* α-PbO2-type TiO2 with 1 Gd for Ti and 1 Ta for Ti in 8 formula units, lowest arrangement found, stress-free: LDA (remark: the same calculation in r2SCAN+rVV10 missed its lab check; the α-PbO2-type cell is partly reconstructed; these methods wrongly put other TiO2 phases below rutile; the α-PbO2-type cell's phonons weren't tested) energy difference ΔE relative to the rutile structure -149.5 meV per formula unit
* brookite (TiO2)_8 containing 4 substitutional Zr at Ti positions, quasi-random site occupation (one cell), zero-stress geometry: HSE06 on r²SCAN+rVV10 geometries (remark: the same calculation in r2SCAN+rVV10 missed its lab check; the brookite cell is partly reconstructed; these methods wrongly put other TiO2 phases below rutile; the brookite cell's phonons weren't tested) energy difference ΔE relative to the rutile structure -51.8 meV per formula unit